formula	system	functional	distance from the Pt atom to its nearest neighbour, C (charge +2) [Å]	distance from the Pt atom to its nearest neighbour, C (charge +1) [Å]	distance from the Pt atom to its nearest neighbour, C (charge 0) [Å]
β-silicon carbide	Pt interstitial (Pt_i)	DD-RSH-CAM	1.85	1.96	1.99